- a shorted capacitor of polar (Pca21) Hf0.5Zr0.5O2 (001) between Si-ended MoSi2(001) electrodes, 8 cation planes thick, ordered alloy, tetragonal MoSi2 strained to fit the film, abrupt single-domain model, polarization counted from cubic fluorite, polarized from bottom to top, with one O moved from the film's outermost layer into the electrode at the bottom interface, one per 53 Å², neutral cell: r2SCAN+rVV10 (remark: not checked against measurements; an unfinished lab check has two electrodes in the wrong order) energy to move that O into the electrode 3.76 eV
- short-circuited Mo(110)/Pca2_1-Hf$_{0.5}$Zr$_{0.5}$O$_{2}$(001)/Mo(110) heterostructure, 8 cation planes thick, ordered alloy, bcc Mo strained to fit the film, abrupt single-domain model, polarization counted from cubic fluorite, polarized from bottom to top, with one O moved from the film's outermost layer into the electrode at the bottom interface, one per 79 Å², neutral cell: r2SCAN+rVV10 (remark: not checked against measurements; the moved atom left the layer that it was put in; an unfinished lab check has two electrodes in the wrong order) energy to move that O into the electrode 2.48 eV
- (001)-oriented polar orthorhombic Hf$_{0.5}$Zr$_{0.5}$O$_{2}$ (space group Pca2_1) between short-circuited tantalum-terminated TaN(111) electrodes, 8 cation planes thick, ordered alloy, rock-salt TaN strained to fit the film, abrupt single-domain model, polarization counted from cubic fluorite, polarized from bottom to top, with one O moved from the film's outermost layer into the electrode at the top interface, one per 79 Å², neutral cell: spin-polarized r2SCAN+rVV10 on geometries relaxed without spin (remark: not checked against measurements; an electrode reconstructed; the vacancy moved or changed its form; the defect is spread over several sites; an unfinished lab check has two electrodes in the wrong order) energy to move that O into the electrode 1.30 eV
- a shorted capacitor of polar (Pca21) Hf0.5Zr0.5O2 (001) between Ir(110) electrodes, 8 cation planes thick, ordered alloy, fcc Ir strained to fit the film, abrupt single-domain model, polarization counted from cubic fluorite, polarized from bottom to top, with one O moved from the film's outermost layer into the electrode at the top interface, one per 79 Å², neutral cell: LDA on r2SCAN+rVV10 geometries (remark: not checked against measurements; an electrode reconstructed; the defect is spread over several sites; an unfinished lab check has two electrodes in the wrong order) energy to move that O into the electrode 5.13 eV